Simulation summary

[MACE-MPA-0 (machine-learned potential)] Ag2SrGe2 in I4/mmm, no. 139, Sr-site Ba (Ba_Sr), 1-in-5 replacement: substitution energy = 0.04 eV
[SevenNet-l3i5 (machine-learned potential)] 2H-MoS2 in P63/mmc, no. 194, Mo-site In (In_Mo), 1-in-8 replacement (remark: doubtful: it includes the strain energy of another functional's geometry): substitution energy = 3.60 eV
[r2SCAN+D3(BJ)] Si5C4Ge in Cm, no. 8, Si-site B (B_Si) (site 3 of 5), 1-in-15 replacement (remark: doubtful: it includes the strain energy of another functional's geometry): substitution energy = -0.04 eV
[PBE+D3(BJ)] Sn2TiS6 in C2/m, no. 12, Sn-site Al (Al_Sn), 1-in-6 replacement: substitution energy = -0.91 eV
[GGA-PBEsol] C15 V2Zr in Fd-3m, no. 227, Zr-site Mo (Mo_Zr), 1-in-8 replacement: substitution energy = -0.12 eV
[r2SCAN+rVV10] Mo2W2NbC5 in P3m1, no. 156, W-site Mn (Mn_W) (site 2 of 2), 1-in-8 replacement (remark: doubtful: it includes the strain energy of another functional's geometry): substitution energy = 1.31 eV
[r²SCAN] Ga3AsSb2 in P3m1, no. 156, Sb-site Ge (Ge_Sb) (site 1 of 2), +3% (0001) biaxial strain ({111} of the parent cubic lattice), 1 out of 8 replaced (remark: doubtful: it includes the strain energy of another functional's geometry): substitution energy = 0.73 eV
[SevenNet-l3i5 (machine-learned potential)] Hg3Cd3STe5 in Cm, no. 8, Hg-site Au (Au_Hg) (site 1 of 3), 1-in-9 replacement: substitution energy = 0.37 eV
[GGA-PBEsol] AlAgO2 in P63/mmc, no. 194, O-site Cl (Cl_O), 1-in-16 replacement (remark: doubtful): substitution energy = 4.21 eV
[PET-OMat-S (machine-learned potential)] rock-salt PbSe in Fm-3m, Cl substituting for Se, 1 in 16: substitution energy = -0.68 eV
[GGA-PBE] AlGa3As2P2 in P1, no. 1, Ga-site Ge (Ge_Ga) (site 3 of 3), 1-in-12 replacement (remark: doubtful: it includes the strain energy of another functional's geometry): substitution energy = 1.50 eV
[PET-OMAD-S (machine-learned potential)] tetragonal WO3 in P4/ncc, Nb substituting for W, 1 in 8: substitution energy = -0.17 eV
[LDA] Ga4P3As in R3m, Sn substituting for P (site 1 of 3), 1 in 12 (remark: doubtful: it includes the strain energy of another functional's geometry): substitution energy = 2.01 eV
[GGA-PBEsol] Sn4S5Se3 in R3m, no. 160, Sn-site Bi (Bi_Sn) (next to 3 S and 3 Se), 1-in-8 replacement: substitution energy = 1.01 eV
[GGA-PBEsol] TiMg2SiO6 in R3, no. 146, Ti-site Bi (Bi_Ti), 1-in-4 replacement (remark: doubtful): substitution energy = 7.67 eV
[GGA-PBE] ZnSiSb2 in R3m, no. 160, Si-site Al (Al_Si), 1-in-13 replacement (remark: doubtful: it includes the strain energy of another functional's geometry): substitution energy = -0.87 eV